DFT results

Calculations on pyrochlore cadmium pyroantimonate with HSE06 yield a calculated band gap of 2.21 eV. Calculations on Ca2ZrO4 in Cmmm (no spin) with r2SCAN yield an energy of formation of -3.41 eV/atom. With r2SCAN, we obtain for BaSnMoO6 in P-1 a volume of 15.0 Å³/atom. With r2SCAN, we obtain for Ba2GaO3 in P-1 an energy of formation of -2.48 eV/atom. Calculations on V2MoO6 in P4_2/mnm with r²SCANh yield a volume of 10.4 Å³/atom. Calculations on ScFe3C in Pm-3m with r2SCAN yield a volume of 12.0 Å³/atom. With r2SCAN, we obtain for BaAgTe2 in C2/c an energy of formation of -1.10 eV/atom. With PBEsol, we obtain for the (10-10) surface of Mn2GeC in P63/mmc a work function of 4.48 eV.